Calculated properties

Si(100)-(2×1), with one H on each dimer atom, then modified (added HF: 0.8 per nm²), recoil ejection of SiHF from the surface, kick along the outward normal to the group SiHF as a whole, which has 2 Si-Si bonds to the surface and whose Si lies 1.34 Å below the highest atom, 1.18 nm² cell at 0 K by r2SCAN+rVV10 on r2SCAN geometries (remark: the same calculation in r2SCAN missed its lab check on differences between elements' cohesive energies) => neutral SiHF removal energy at frozen geometry 4.67 eV
β-Si3N4(0001) with 6.0 NH2 and 6.0 NH per nm², then modified (added HCl: 0.7 per nm²), recoil ejection of Cl from the surface, kick along the outward normal to the Cl atom, which has no covalent bonds to the surface and is outermost, 1.50 nm² cell at 0 K by HSE06 on r2SCAN geometries (remark: not checked against measurements; it's an ion on the surface but leaves neutral, so this includes moving an electron) => rigid dissociation energy for loss of neutral Cl (no atoms relaxed) 5.41 eV